compound  symmetry  method  min. optical phonon freq. at Γ (imag. as negative) [cm^-1]  mean clamped-ion dielectric constant  static refractive index n(0) averaged over directions  signed birefringence (n_ε − n_ω)
RbKCl2  Fm-3m, no. 225  GGA-PBEsol  94.58  2.716  1.648  0.000